{"compound": "TiRu5Al4", "space_group": "P4/mmm", "system": "(110) surface, 4.2 Å film", "method": "PBEsol", "electronic DOS in a window of about ±0.2 eV centered on the Fermi energy [states/eV per atom]": 1.540}
{"compound": "Sr2IrCoSi2", "space_group": "P-4m2", "system": "neutral Ar at an interstitial site (Ar_i), 24-atom simulation cell", "method": "HSE06", "electronic DOS in a window of about ±0.4 eV centered on the Fermi energy [states/eV per atom]": 0.382}
{"compound": "Zr4CoPt", "space_group": "I422", "system": "(100) surface, 6.5 Å film", "method": "LDA", "work function [eV]": 2.65}
{"compound": "USbS", "space_group": "P4/nmm", "method": "HSE06", "calculated band gap [eV]": 0.00}
{"compound": "Ga5PAs2Sb2(100) slab", "space_group": "I-4m2", "system": "film thickness 6.2 Å", "method": "PBEsol", "remark": "doubtful", "work function [eV]": 4.74}
{"compound": "VWTaC3(11-20) slab", "space_group": "P3m1", "system": "film thickness 9.2 Å", "method": "r2SCAN+SOC", "work function [eV]": 4.24}
{"compound": "ZrPtZn2(110) slab", "space_group": "F-43m", "system": "film thickness 6.7 Å", "method": "LDA", "electronic DOS in a window of about ±0.2 eV centered on the Fermi energy [states/eV per atom]": 0.769}
{"compound": "Ba3PbMg2F12", "space_group": "Amm2", "method": "PBEsol", "enthalpy of mixing ΔH_mix from the I4/mmm end members Ba2MgF6 and Pb2MgF6 [meV/atom]": -15.59, "hole effective mass (harmonic mean over directions) [m₀]": 1.953}